Simulation summary

compound  space group  method  shear modulus of elasticity [GPa]  E-modulus [GPa]
Gd2NiCuGe2  Pmc2_1  r²SCAN  61  151